We ran DFT (PBEsol) on tetragonal Ba4PBiS (space group #107) and found that its formation energy is -1.12 eV per atom.
When Mn8Ga (space group I4/mmm) is calculated with GAM (remark: doubtful: a missing or small moment may come from starting with too little spin, or none), the formation energy is 0.46 eV per atom.
When rhombohedral SiAl2C (space group #166) is calculated with DFT (LDA) (remark: doubtful: it includes the strain energy of another functional's geometry), the formation energy is 0.10 eV per atom.
When rhombohedral NaCdF3 (space group #161) is calculated with DFT (r2SCAN), the formation energy is -2.67 eV per atom.
We ran optPBE-vdW on rhombohedral ordered Ga0.6Al0.4P0.8Sb0.2 (space group #160) and found that its formation energy is -0.44 eV per atom.
When rhombohedral BAl6P6Sb (space group #160) is calculated with MACE-MPA-0 (machine-learned potential), the formation energy is -0.35 eV per atom.
When monoclinic Pd3IrTe6 (space group #8) is calculated with DFT (LDA) (remark: doubtful: it includes the strain energy of another functional's geometry), the formation energy is -0.18 eV per atom.
We ran rMS-RPBEl on tetragonal Tl2VSCl5 (space group #107) and found that its formation energy is -0.86 eV per atom.
We ran DFT (r2SCAN) on tetragonal Ru4CuAl3 (space group #123) and found that its formation energy is -0.42 eV per atom.
We ran DFT (PBEsol) on rhombohedral ordered LuTe0.5S0.5 (space group #160) and found that its formation energy is -1.61 eV per atom.
We ran hybrid DFT (HSE06) on orthorhombic RuPdNi2B2 (space group #42) (remark: doubtful: it includes the strain energy of another functional's geometry) and found that its formation energy is -0.05 eV per atom.
We ran DFT (PBEsol) on tetragonal Pb2CuFeO3S (space group #129) and found that its formation energy is -0.89 eV per atom.
When CdZnSeTe (space group R3m) is calculated with DFT (LDA), the formation energy is -0.31 eV per atom.
We ran SCAN on cubic MoRhCoCu (space group #216) (remark: not the ground state; doubtful: it includes the strain energy of another functional's geometry) and found that its formation energy is 0.03 eV per atom.
We ran MACE-MPA-0 (machine-learned potential) on monoclinic ordered Zr0.25Hf0.75S0.25Se1.75 (space group #8) (remark: doubtful: it includes the strain energy of another functional's geometry) and found that its formation energy is -1.37 eV per atom.
When triclinic C6H8B2Se4 (space group #2) is calculated with DFT (LDA) (remark: doubtful: it includes the strain energy of another functional's geometry), the formation energy is 0.00 eV per atom.
We ran r2SCAN+D3(BJ) on C12H16CdN2Te8 (space group C2/m) and found that its formation energy is 0.19 eV per atom.
When SnHg2ZnTe4 (space group P-4m2) is calculated with r2SCAN+rVV10+SOC, the formation energy is -0.16 eV per atom.
We ran DFT (LDA) on Sb4SeS2 (space group R-3m) (remark: doubtful: it includes the strain energy of another functional's geometry) and found that its formation energy is -0.17 eV per atom.
When HfFe4Zn2Ge (space group P4/mmm) is calculated with vdW-DF2 (remark: doubtful: it relaxed to a cell whose proportions differ from the given one's by over 8%), the formation energy is 0.06 eV per atom.
When orthorhombic MgCd2SSe2 (space group #44) is calculated with MACE-MPA-0 (machine-learned potential), the formation energy is -0.86 eV per atom.
We ran vdW-DF-cx on trigonal Li3ScAs2 (space group #164) (remark: doubtful: it includes the strain energy of another functional's geometry) and found that its formation energy is -0.93 eV per atom.
When rhombohedral Pb3Cd2S5 (space group #166) is calculated with TM (remark: doubtful: it includes the strain energy of another functional's geometry), the formation energy is -0.59 eV per atom.
When orthorhombic Pt3Fe3Cu2 (space group #65) is calculated with DFT (LDA) (remark: doubtful: it includes the strain energy of another functional's geometry), the formation energy is -0.02 eV per atom.